DFT results

Q: What does optB86b-vdW on r2SCAN geometries give for vacancy-mediated migration of bismuth in TiAl3 (I4/mmm, #139) (substitutional on the Al site, paired with an Al vacancy, chemical potentials limited by the elemental phases or spontaneous vacancy formation, competing compounds neglected) (remark: the same calculation in r2SCAN missed its lab check; an upper bound; diffusion in real samples may be far faster)?
A: The Q with thermal equilibrium vacancies (Ti-rich limit) is 2.31 eV and the Q with thermal equilibrium vacancies (Al-rich limit) is 2.85 eV.